transition-state theory on optB88-vdW//r2SCAN+rVV10 gives the reaction O-H* + MoF6 → O-MoF5* + HF at a full inhibitor layer of trimethoxy(propyl)silane (bound by Si(nPr)(OMe)3 + H* → SiC5H13O2* + CH4O; 2.8 per nm²) on amorphous SiO$_{2}$ surface with an OH density of 4.1 nm⁻² (1.45 nm² cell, gas at 10 Pa) (remark: not checked against measurements; one patch of a glass that a learned potential made; the slab has a lower form; with estimated vibrations) a log10 of the net rate per site in s⁻¹, ignoring competing reactions (250 °C) of -19.0, a log10 of the net rate per site in s⁻¹, ignoring competing reactions (400 °C) of -14.6 and a log10 of the net rate per site in s⁻¹, ignoring competing reactions (550 °C) of -11.7.

transition-state theory on rev-vdW-DF2//r2SCAN+rVV10 gives the reaction N-H* + Ru(C6H6)(chd) → N-Ru(C6H6)(chd·H)* (Ru(C6H6)(chd) = (benzene)(1,3-cyclohexadiene)ruthenium) at a full inhibitor layer of acetic acid (bound by AcOH + NH2* → C2H3O2* + NH3; 4.3 per nm²) on a-Si$_{3}$N$_{4}$ with 4.3 NH$_{2}$/nm² and 4.3 NH/nm² (1.16 nm² cell, gas at 10 Pa) (remark: not checked against measurements; a spectator ligand has slipped on or left its metal; its edge-sharing tetrahedra may be unusually reactive; one patch of a glass that a learned potential made; the product can fall back, so it assumes a further step that takes 1 s; the slab has a lower form; with estimated vibrations) a log10 of the net rate per site in s⁻¹, ignoring competing reactions (150 °C) of -29.2, a log10 of the net rate per site in s⁻¹, ignoring competing reactions (250 °C) of -26.6 and a log10 of the net rate per site in s⁻¹, ignoring competing reactions (350 °C) of -24.8.

transition-state theory on ωB97M-V//r2SCAN+rVV10 predicts that the reaction Mo(CO)6 → Mo(CO)5* + CO at a full inhibitor layer of methanethiol (bound by MeSH + OH* → CH3S* + H2O; 4.5 per nm²) on amorphous Al$_{2}$O$_{3}$ surface with an OH density of 7.2 nm⁻² (1.11 nm² cell, gas at 10 Pa) (remark: not checked against measurements; from a constrained structure, not a true saddle; one patch of a glass that a learned potential made; the slab has a lower form; with estimated vibrations) has a log10 of the net rate per site in s⁻¹, ignoring competing reactions (150 °C) of -25.9, a log10 of the net rate per site in s⁻¹, ignoring competing reactions (250 °C) of -20.9 and a log10 of the net rate per site in s⁻¹, ignoring competing reactions (350 °C) of -17.5.

transition-state theory on ωB97M-V//r2SCAN+rVV10 predicts that the reaction O-[C3H7Cl2Si]* + Hf(NMe2)4 → O-Hf(NMe2)3* + [C3H7Cl2Si]NMe2* (Hf(NMe2)4 = tetrakis(dimethylamido)hafnium) at a full inhibitor layer of trichloro(propyl)silane (bound by Si(nPr)Cl3 + H* → SiC3H7Cl2* + HCl; 2.5 per nm²) on amorphous HfO$_{2}$ surface with an OH density of 6.7 nm⁻² (1.19 nm² cell, gas at 10 Pa) (remark: not checked against measurements; one patch of a glass that a learned potential made; other bonds change too; with estimated vibrations) has a log10 of the net rate per site in s⁻¹, ignoring competing reactions (150 °C) of -24.5, a log10 of the net rate per site in s⁻¹, ignoring competing reactions (250 °C) of -21.1 and a log10 of the net rate per site in s⁻¹, ignoring competing reactions (350 °C) of -19.1.

transition-state theory on r2SCAN+rVV10 predicts that the reaction RuO4 → RuO3* + O* at a full inhibitor layer of acetylacetone (enol) (bound by Hacac → C5H7O2* + ½ H2; 2.5 per nm²), less one molecule per cell, on clean Ru(0001) surface (1.57 nm² cell, gas at 10 Pa) (remark: not checked against measurements; other bonds change too; with estimated vibrations) has a log10 of the net rate per site in s⁻¹, ignoring competing reactions (150 °C) of 4.3, a log10 of the net rate per site in s⁻¹, ignoring competing reactions (250 °C) of 4.3 and a log10 of the net rate per site in s⁻¹, ignoring competing reactions (350 °C) of 4.2.

transition-state theory on rev-vdW-DF2//r2SCAN+rVV10 predicts that the reaction [CHO2]* + Hf(NMe2)4 → NMe2* + [CHO2]Hf(NMe2)3* (Hf(NMe2)4 = tetrakis(dimethylamido)hafnium) at a full inhibitor layer of HCOOH (bound by HCOOH → CHO2* + ½ H2; 7.4 per nm²) on clean W(110) surface (1.48 nm² cell, gas at 10 Pa) (remark: not checked against measurements; from a constrained structure, not a true saddle; the final products' energy is unknown; with estimated vibrations) has a log10 of the net rate per site in s⁻¹, ignoring competing reactions (150 °C) of -56.6, a log10 of the net rate per site in s⁻¹, ignoring competing reactions (250 °C) of -47.1 and a log10 of the net rate per site in s⁻¹, ignoring competing reactions (350 °C) of -40.6.